Simulation summary

Task: estimate the PBE result for Al3AsLi8 (I-4m2).
Answer: V/N 16 Å³/atom